At the HISS+SOC level, a sheet of Hf2Sn2PtSe10 in Cm (2 layers) shows a calculated bandgap energy of 1.5 eV.